First-principles data

Tl3Mg2PaTe6 [C2/m] was studied in r2SCAN+rVV10, where its ΔHf equals -0.77 eV/atom.
RuTiSb [#62] was studied in r²SCAN, where its ΔHf equals -0.45 eV/atom.
Co₁₂GdB₆ [#166] was studied in r²SCAN, where its ΔHf equals -0.24 eV/atom.
Within r²SCAN, Al₅Y₃ [#62] is found to have a ΔHf of -0.51 eV/atom.
Y₃CBr₅ [#2] was studied in r2SCAN+rVV10, where its ΔHf equals -1.82 eV/atom.
Within r²SCAN, Ga₄Sr₃ [#71] is found to have a ΔHf of -0.53 eV/atom.
Rh₃In₂O₈ [#12] was studied in r²SCAN, where its ΔHf equals -1.23 eV/atom.
Within r²SCAN, Au₃PtSr₃ [#12] is found to have a ΔHf of -0.81 eV/atom.
Ru₂BiYO₇ [#74] was studied in r²SCAN, where its ΔHf equals -1.84 eV/atom.
In₄Pd₁₅Y [#123] was studied in r²SCAN, where its ΔHf equals -0.55 eV/atom.
Within r²SCAN, Pt₄Ti₂HfSb₄ [#121] is found to have a ΔHf of -0.90 eV/atom.
YAgZn2 [Cmcm] was studied in r²SCAN, where its ΔHf equals -0.33 eV/atom.
Within r²SCAN, Cu₅Ca₄Ge₃ [#8] is found to have a ΔHf of -0.40 eV/atom.
ordered Cs₀.₅Li₀.₅LaTe₂ [#63] was studied in r2SCAN+rVV10, where its ΔHf equals -1.69 eV/atom.
SnPt₂Pd₈ [#12] was studied in r²SCAN, where its ΔHf equals -0.21 eV/atom.
Y₄AsTe₃ [#139] was studied in r2SCAN+rVV10, where its ΔHf equals -1.63 eV/atom.